1. CsNiWCl6 (Pmma), element: W: r²SCAN+U+V mean U by linear response in r2SCAN 2.83 eV, mean V to the ligands by linear response in r2SCAN 0.24 eV
2. Sr2MnIF5 (C2/m, no. 12), element: Mn: r²SCAN+U+V mean U by linear response in r2SCAN 4.61 eV, mean V to the ligands by linear response in r2SCAN 1.33 eV
3. AgFe2OF5 (Imm2, no. 44), element: Fe: r²SCAN+U+V mean U by linear response in r2SCAN 5.27 eV, mean V to the ligands by linear response in r2SCAN 1.18 eV
4. ErFeO3 orthoferrite: r²SCAN+U+V mean U by linear response in r2SCAN 5.38 eV, mean V to the ligands by linear response in r2SCAN 0.81 eV
5. LiFeScS3 (lithium iron scandium sulfide) (P6_322, no. 182), element: Fe: r²SCAN+U+V mean U by linear response in r2SCAN 5.51 eV, mean V to the ligands by linear response in r2SCAN 0.16 eV
6. Fe2CrBr6 (iron chromium bromide) (Pnnm, no. 58), element: Cr: r²SCAN+U+V mean U by linear response in r2SCAN 5.44 eV, mean V to the ligands by linear response in r2SCAN 0.14 eV